At the r2SCAN meta-GGA level, a nickel-for-germanium substitution (Ni_{Ge}) in tetragonal germania (total spin moment of 0 μB in the 0 charge state and 1 μB in the -1 charge state) (remark: such values missed their lab check) shows a lattice relaxation energy in charge state 0, starting from the relaxed structure of charge state -1 of 0.82 eV, a HR factor, q = 0, starting at the q = -1 geometry of 12, an effective mode energy in charge state 0, one-dimensional 0/-1 configuration coordinate of 60 meV, a lattice relaxation energy in charge state -1, starting from the relaxed structure of charge state 0 of 0.88 eV, a HR factor, q = -1, starting at the q = 0 geometry of 13 and an effective mode energy in charge state -1, one-dimensional 0/-1 configuration coordinate of 62 meV.
At the HISS level, a titanium-for-silicon substitution (Ti_{Si}) in orthorhombic Si2N2O (disilicon dinitride oxide) [#36] (total spin moment of 0 μB in the 0 charge state and 1 μB in the -1 charge state) (remark: such values missed their lab check) shows a lattice relaxation energy in charge state 0, starting from the relaxed structure of charge state -1 of 1.06 eV, a HR factor, q = 0, starting at the q = -1 geometry of 18, an effective mode energy in charge state 0, one-dimensional 0/-1 configuration coordinate of 50 meV, a lattice relaxation energy in charge state -1, starting from the relaxed structure of charge state 0 of 1.05 eV, a HR factor, q = -1, starting at the q = 0 geometry of 19 and an effective mode energy in charge state -1, one-dimensional 0/-1 configuration coordinate of 48 meV.